Computed values

Within RPBE at r²SCAN's lattice, interstitial N adjacent to a Sc-on-Al substitution in wurtzite AlN in P6_3mc (charge state -1, Cs symmetry) is found to have a bond length N-N (at the defect) of 1.491 Å.
W substituting for Si at the coincidence interface of Si-terminated CoSi2(111) with N-terminated WC-type TaN(0001) (one solute atom per 0.86 nm², matched at 7:12 surface cells, rotated by 10.9°, TaN strained by -2.2% and -2.2%) was studied in DFT-r2SCAN (remark: not checked against measurements; an idealized interface, with no sites tried inside the TaN; a lower structure may exist; the clean interface may be only metastable; the conductor would break within itself first; the fracture surfaces are metastable), where its free-surface segregation energy from a substitutional site in bulk CoSi2 (negative if bound) (solute on the CoSi2 fracture surface) equals -0.32 eV.
A Si dangling bond (backed by three Si, a model of the Pb1 centre) with Al in place of the Si near the interface of Si4O5N2/Si(001) (at a depth of 1.1 Å in the Si from interface 2) was studied in DFT-HSE06 (remark: one site in one model; one charge is only metastable; this method missed its lab check), where its transition level above valence band of Si (+1/0) equals -0.14 eV.
The reaction Zn(Me2amd)* + F* → ZnF(Me2amd)(g) (Me2amd = N,N'-dimethylacetamidinate) at the added Zn atom (originally bonded to 5 F) on ZnF2(110) with an extra ZnF2 formula unit (cell area 1.65 nm²) was studied in HSE06-D3(BJ)//r²SCAN+rVV10 (remark: not checked against measurements), where its desorption energy of the etch product equals 2.45 eV.